Calculated properties

pristine Cu(111), reaction MoO2Cl2 → MoO2Cl* + Cl* at a full inhibitor layer of pyridine (bound by pyridine → C5H4N* + ½ H2; 4.7 per nm²), less one molecule per cell,, supercell area of 1.48 nm² / optB88-vdW//r²SCAN+rVV10 (remark: not checked against measurements; the inhibitors move aside, over an unknown barrier) / transition-state energy referenced to the reactants at infinite separation: -0.88 eV / activation barrier relative to the adsorbed state: 0.41 eV / change in transition-state energy on inhibition, inhibited minus uninhibited, most favourable site on each surface: -0.08 eV / adsorbed-product state energy with respect to the isolated reactants: -1.57 eV
amorphous-like RuO2 layer on Ru(0001) with 3.8 surface OH per nm² (modelling Ru's native oxide), reaction [C4H9S]* + Ru(tmm)(CO)3 → [C4H9S]Ru(tmm)(CO)2* + CO (Ru(tmm)(CO)3 = tricarbonyl(trimethylenemethane)ruthenium) at a full inhibitor layer of butanethiol (bound by BuSH + OH* → C4H9S* + H2O; 3.8 per nm²), supercell area of 1.57 nm² / rev-vdW-DF2//r²SCAN+rVV10 (remark: not checked against measurements; its electronic state is in doubt; one patch of a glass that a learned potential made) / transition-state energy referenced to the reactants at infinite separation: 1.42 eV / activation barrier relative to the adsorbed state: 1.96 eV / adsorbed-product state energy with respect to the isolated reactants: 1.38 eV / reaction energy between isolated reactants and isolated products: 1.47 eV
phosphosilicate glass with one P to eight Si (modelled as Si32P4O74), reaction P-O + NH3 → P-NH2 + H-O of one molecule with one P-O bond, at one 1.57 Å bond picked as typical, with the attacked P bonded to 4 O, and the leaving O to 1 P and 1 Si at an angle of 134° to the bond / PBE0-D3(BJ) on r²SCAN+rVV10 geometries (remark: barely checked against measurements; the glass is a bond-switching model; probably about 0.2 eV too low, to judge by coupled cluster on molecules; the highest of 2 saddles; the H passes by way of another atom; a higher saddle may lie on the way) / E_TS (vs. free gas + empty glass): 1.45 eV / activation barrier ΔE‡ referenced to the molecule's most stable precursor state at the bond: 1.86 eV
amorphous SiO2 with 4.1 OH/nm², reaction O-H* + MoO2Cl2 → O-MoO2Cl* + HCl at a full inhibitor layer of benzotriazole (bound by benzotriazole + OH* → C6H4N3* + H2O; 2.1 per nm²), less one molecule per cell,, supercell area of 1.45 nm² / optB88-vdW//r²SCAN+rVV10 (remark: not checked against measurements; one patch of a glass that a learned potential made; the reference layer relaxed to a lower form; the slab has a lower form) / transition-state energy referenced to the reactants at infinite separation: 0.18 eV / activation barrier relative to the adsorbed state: 0.98 eV / adsorbed-product state energy with respect to the isolated reactants: -0.19 eV / reaction energy between isolated reactants and isolated products: 0.20 eV
pristine Ru(0001), reaction [C4H9S]* + Ta(NMe2)5 → NMe2* + [C4H9S]Ta(NMe2)4 (Ta(NMe2)5 = pentakis(dimethylamido)tantalum) at a full inhibitor layer of butanethiol (bound by BuSH → C4H9S* + ½ H2; 5.7 per nm²), supercell area of 1.57 nm² / r²SCAN+rVV10 (remark: not checked against measurements; a surface atom is drawn up, over an unknown barrier; an inhibitor lifts off the surface, over an unknown barrier; from a constrained structure, not a true saddle) / transition-state energy referenced to the reactants at infinite separation: 7.67 eV / activation barrier relative to the adsorbed state: 8.36 eV
amorphous SiO_x network with stoichiometry x = 1.5 (represented by Si44O66), reaction Si-Si + H2O → Si-OH + H-Si of one molecule with one Si-Si bond, at one 2.41 Å bond picked for a low transition state, with the attacked Si bonded to 2 O and 2 Si, and the leaving Si to 4 Si at angles of 97°, 118° and 121° to the bond / r²SCAN+rVV10 (remark: barely checked against measurements; the glass is a bond-switching model; probably about 0.2 eV too low, to judge by coupled cluster on molecules) / E_TS (vs. free gas + empty glass): 1.12 eV / activation barrier ΔE‡ referenced to the molecule's most stable precursor state at the bond: 1.22 eV
hydroxylated monoclinic ZrO2(-111) facet bearing 4.5 bridging OH groups per square nanometer, reaction O-H* + MoCl5 → O-MoCl4* + HCl at a full inhibitor layer of trimethoxy(propyl)silane (bound by Si(nPr)(OMe)3 + H* → SiC5H13O2* + CH4O; 2.3 per nm²), supercell area of 1.33 nm² / r²SCAN+rVV10 (remark: not checked against measurements; a higher saddle may lie on the way; from a constrained structure, not a true saddle) / transition-state energy referenced to the reactants at infinite separation: 2.32 eV / activation barrier relative to the adsorbed state: 2.80 eV / change in transition-state energy on inhibition, inhibited minus uninhibited, most favourable site on each surface: 4.41 eV
organosilicate glass (SiCOH) with CH2 as a quarter of its bridges (modelled as Si32C16O48H32), reaction Si-O + H2O → Si-OH + H-O of one molecule with one Si-O bond, mean over 3 typical bonds / r²SCAN on r²SCAN+rVV10 geometries (remark: barely checked against measurements; the glass is a bond-switching model; probably about 0.2 eV too low, to judge by coupled cluster on molecules) / E_TS (vs. free gas + empty glass): 1.59 eV / activation barrier ΔE‡ referenced to the molecule's most stable precursor state at the bond: 1.96 eV
amorphous TiO2 with 4.1 OH per nm², reaction [C6H6N]* + MoCl5 → Cl* + [C6H6N]MoCl4 at a full inhibitor layer of aniline (bound by aniline + OH* → C6H6N* + H2O; 2.7 per nm²), 1.46 nm² cell / rev-vdW-DF2//r²SCAN+rVV10 (remark: not checked against measurements; from a constrained structure, not a true saddle; one patch of a glass that a learned potential made; the products lie above the transition state) / transition-state energy referenced to the reactants at infinite separation: -1.17 eV
amorphous Si3N4 surface with 4.3 NH2 nm⁻² and 4.3 NH nm⁻², reaction N-H* + Hf(NEtMe)4 → N-Hf(NEtMe)3* + HNEtMe (Hf(NEtMe)4 = tetrakis(ethylmethylamido)hafnium) at a full inhibitor layer of acetylacetone (enol) (bound by Hacac + NH2* → C5H7O2* + NH3; 3.4 per nm²), supercell area of 1.16 nm² / HSE06-D3(BJ)//r²SCAN+rVV10 (remark: not checked against measurements; from a constrained structure, not a true saddle; its edge-sharing tetrahedra may be unusually reactive; one patch of a glass that a learned potential made; the slab has a lower form) / transition-state energy referenced to the reactants at infinite separation: 7.17 eV / activation barrier relative to the adsorbed state: 7.96 eV / change in transition-state energy on inhibition, inhibited minus uninhibited, most favourable site on each surface: 8.07 eV
fluorinated monoclinic HfO2(-111), with 18.3 F per nm², ligand transfer F* + BCl3 → Cl* + BFCl2, which hands Cl to a top Hf atom (originally bonded to 5 F and 3 O; already with 2 Cl in place of as many F; already 2.8 Å from its original site), 1.31 nm² cell / r²SCAN+rVV10 (remark: this method missed its lab check on barriers; a higher saddle may lie on the way; other bonds change too; the saddle covers only a later part of the step; the starting surface has a lower form; the surface is metastable, as it has a lower form) / energy of the TS referenced to the separated reactants: -0.59 eV
bare W(110), reaction [C2H3O2]* + Mo(NMe2)4 → NMe2* + [C2H3O2]Mo(NMe2)3* (Mo(NMe2)4 = tetrakis(dimethylamido)molybdenum) at a full inhibitor layer of acetic acid (bound by AcOH → C2H3O2* + ½ H2; 7.4 per nm²), 1.48 nm² cell / r²SCAN+rVV10 (remark: not checked against measurements; from a constrained structure, not a true saddle) / transition-state energy referenced to the reactants at infinite separation: 7.86 eV / activation barrier relative to the adsorbed state: 8.41 eV